{"formula": "zircon-type scandium vanadate", "sg": "I41/amd", "xc": "r²SCAN", "net spin moment [Bohr magnetons per atom]": 0.00}
{"formula": "monoclinic Mg4Zr", "sg": "C2/m", "xc": "r²SCAN", "net spin moment [Bohr magnetons per atom]": 0.00}
{"formula": "B20 RuGe", "sg": "P213", "xc": "r²SCAN+rVV10", "net spin moment [Bohr magnetons per atom]": 0.00}
{"formula": "CeMgN2", "sg": "R-3m", "xc": "r²SCAN", "net spin moment [Bohr magnetons per atom]": 0.00}
{"formula": "orthorhombic MgPa2O6", "sg": "Immm", "xc": "r²SCAN", "net spin moment [Bohr magnetons per atom]": 0.00}
{"formula": "La3Mn4Sn4", "sg": "Immm", "xc": "r²SCAN", "net spin moment [Bohr magnetons per atom]": 0.00}
{"formula": "orthorhombic CaPd2PH", "sg": "Cmcm", "xc": "r²SCAN+rVV10", "net spin moment [Bohr magnetons per atom]": 0.00}
{"formula": "orthorhombic ReNi2", "sg": "Immm", "xc": "r²SCAN", "net spin moment [Bohr magnetons per atom]": 0.00}
{"formula": "Lu8Y7CrO24", "sg": "P-3m1", "xc": "r²SCAN0", "net spin moment [Bohr magnetons per atom]": 0.07}
{"formula": "tetragonal YCuOSe", "sg": "P4/nmm", "xc": "PBEsol", "net spin moment [Bohr magnetons per atom]": 0.00}
{"formula": "tetragonal ScZrBi", "sg": "I4/mmm", "xc": "r²SCAN+rVV10", "net spin moment [Bohr magnetons per atom]": 0.00}
{"formula": "orthorhombic Ba4Bi4Se11", "sg": "Pnnm", "xc": "r²SCAN+rVV10", "net spin moment [Bohr magnetons per atom]": 0.00}
{"formula": "orthorhombic Lu2FeCo2", "sg": "Immm", "xc": "r²SCAN", "net spin moment [Bohr magnetons per atom]": 0.00}
{"formula": "triclinic Al7RhTi8N16", "sg": "P-1", "xc": "r²SCAN", "remark": "the magnetic order is undecided", "net spin moment [Bohr magnetons per atom]": 0.00}
{"formula": "orthorhombic NiTi6N4", "sg": "Cmcm", "xc": "r²SCAN", "net spin moment [Bohr magnetons per atom]": 0.00}
{"formula": "Hf15AgGe16", "sg": "Cm", "xc": "r²SCAN", "net spin moment [Bohr magnetons per atom]": 0.00}
{"formula": "orthorhombic boron thiophosphate (BPS4)", "sg": "I222", "xc": "r²SCAN+rVV10", "net spin moment [Bohr magnetons per atom]": 0.00}
{"formula": "trigonal Ba9Ca17PdO27", "sg": "P3m1", "xc": "r²SCAN0", "remark": "the magnetic order is undecided", "net spin moment [Bohr magnetons per atom]": 0.04}
{"formula": "triclinic Pb11BeSn4Te16", "sg": "P1", "xc": "HSEsol", "net spin moment [Bohr magnetons per atom]": 0.00}
{"formula": "Tb3Se4", "sg": "I-43d", "xc": "r²SCAN+rVV10", "remark": "4f moments left out", "net spin moment [Bohr magnetons per atom]": 0.00}
{"formula": "orthorhombic Sc12Co5In", "sg": "Immm", "xc": "r²SCAN", "remark": "the magnetic order is undecided", "net spin moment [Bohr magnetons per atom]": 0.00}
{"formula": "triclinic La17Bi6GaO36", "sg": "P1", "xc": "r²SCANh", "net spin moment [Bohr magnetons per atom]": 0.00}
{"formula": "tetragonal Sn5SbTe4", "sg": "I4/mmm", "xc": "r²SCAN", "net spin moment [Bohr magnetons per atom]": 0.00}
{"formula": "monoclinic Dy2Tm3S6", "sg": "C2/m", "xc": "r²SCAN", "remark": "4f moments left out", "net spin moment [Bohr magnetons per atom]": 0.00}
{"formula": "skutterudite Sn3Ir2Se3", "xc": "r²SCAN+rVV10", "net spin moment [Bohr magnetons per atom]": 0.00}
{"formula": "tetragonal Ba4Zn4N", "sg": "I4/mmm", "xc": "r²SCAN+rVV10", "net spin moment [Bohr magnetons per atom]": 0.00}
{"formula": "cubic LiTi16Fe15", "sg": "Fm-3m", "xc": "r²SCAN", "net spin moment [Bohr magnetons per atom]": 0.00}
{"formula": "cubic ordered W0.125Mo0.875", "sg": "Im-3m", "xc": "r²SCAN", "net spin moment [Bohr magnetons per atom]": 0.00}
{"formula": "orthorhombic Ta4NbRe3", "sg": "Pmmm", "xc": "revTPSS", "net spin moment [Bohr magnetons per atom]": 0.00}
{"formula": "rhombohedral MnPt2Al4", "sg": "R-3m", "xc": "r²SCAN", "net spin moment [Bohr magnetons per atom]": 0.00}
{"formula": "monoclinic Ca5Si2N6", "sg": "C2/m", "xc": "HSE06", "net spin moment [Bohr magnetons per atom]": 0.00}
{"formula": "spinel tin nitride", "xc": "r²SCAN", "net spin moment [Bohr magnetons per atom]": 0.00}